First-principles data

According to r2SCAN, Li on Zn's site next to a vacancy of Se in zinc-blende ZnSe (F-43m) (charge +1, atom: Li with 3 Se at 2.42 Å, part of the defect) has a Bader charge of Li (ground state) of 0.85 e.
At the r2SCAN level, Li migration by the vacancy mechanism in Os (P63/mmc) (on Os's site, paired with a vacancy of Os) shows a Bader charge of Li (in the lowest state) of 0.84 e, a magnetic moment of Li (in the lowest state) of 0 μB, a relaxation volume (in the lowest state) of -5.3 Å³ and a shortest Li-Os distance (in the lowest state) of 2.66 Å.